Computed values

crystal & symmetry & case & theory & remark & result \\
\hline
cesium lead iodide & No. 63 & neutral vacant Pb site, 30-atom supercell, referenced to the pure elements & r2SCAN+rVV10 & doubtful: it includes the strain energy of another functional's geometry & E$_{form}$ 3.90 eV \\
ZrSnS$_{3}$Se & No. 31 & free-standing 2D crystal, layer count 3 & HSE06+D3 & doubtful & ionization potential (IP) 6.83 eV \\
rock salt tin selenide & No. 225 & Sn-site Pb, 1 of 16 replaced & LAK & doubtful: it includes the strain energy of another functional's geometry & energy of substitution -0.78 eV \\
anti-PbCl2-type rubidium telluride & - & (010) face, 11.0 Å slab & PBEsol & - & surface energy σ 0.22 J/m^2 \\
InAl$_{3}$As$_{4}$ & No. 25 & Al-site Hg (site 2 of 2), 1 of 12 replaced & HSE06 & - & theoretical widest band gap in the vicinity of the Fermi level 1.641 eV; theoretical HOMO-LUMO gap 0.000 eV \\
NbSeTe & R3m & sheet, 3 layers & LDA & doubtful & work function φ 5.48 eV \\
Si$_{11}$C & No. 25 & Si-site As (site 5 of 7), 1 of 44 replaced & PBEsol & - & energy of substitution -0.04 eV \\
alpha-CTa$_{2}$ & - & neutral B interstitial, Ta-rich limit, 27-atom supercell & r2SCAN & - & E$_{form}$ 0.09 eV \\
TiVCrMn & No. 99 & (110) face, 10.2 Å slab & r2SCAN & doubtful: the cells may be in different spin or electronic states, so their differences needn't come from the stated change & slab thickness between the outermost nuclei 8.404 Å; shortest interatomic distance d$_{min}$ 2.360 Å \\
Zr$_{10}$AlSnSb$_{4}$ & No. 5 & neutral Sb self-interstitial, supercell of 32 atoms & HSE06 & - & DOS within ~0.4 eV of E$_{F}$ 0.503 states/eV per atom \\
Sn3S2Se4 & P-3m1 & P substituting for S, 12.5% P & LDA & doubtful: the moment doesn't fit the electron count, so bands are partly filled on this k-mesh & total magnetic moment per cell 0.780 Bohr magnetons; maximum atom-resolved spin moment 0.144 Bohr magnetons \\
In$_{6}$NP$_{5}$ & No. 156 & neutral antisite N on the In sublattice (site 1 of 6), 36-atom supercell, referenced to the pure elements & r2SCAN & - & E$_{form}$ 4.51 eV \\